DFT results

## Cl-covered Ru(10-10) (6.5 Cl atoms per nm² on the terrace), etch step *RuO3 + *Cl → RuO3Cl(g) (the Ru is an adatom, and takes Cl from the terrace), 0.92 nm² supercell
r2SCAN+rVV10 results
remark: r2SCAN+rVV10's magnetism here may be an artefact
Bader charge on the reacting Cl atom in the transition state: -0.46 e